Computed values

Ge8S3Se4Te (Pm), neutral v(Se) (site 4 of 4), 32-atom supercell by hybrid DFT (HSE06) → computed widest band gap in the vicinity of the Fermi level 0.733 eV, computed energy gap between occupied and unoccupied states 0.733 eV